crystal & space group & theory & λ at the reflectance dip [nm] & reflectance R(λ$_{dip}$) [%] \\
\hline
Ca$_{3}$In$_{3}$SnBi$_{2}$ & P$\bar{6}$2m & r²SCAN+rVV10 & 630 & 46 \\
CaGeBi & Cmcm & r²SCAN+rVV10 & 400 & 46 \\
Sb(SO$_{4}$)$_{2}$ & P$\bar{3}$m1 & r²SCAN+rVV10 & 470 & 3 \\
ScPd$_{4}$Au$_{4}$ & I4/mmm & r2SCAN & 450 & 49 \\